Calculated properties

DFT-r2SCAN predicts that monoclinic CaHO$_4$Ta [Pc] has a cell volume per atom of 11.4 A^3/atom.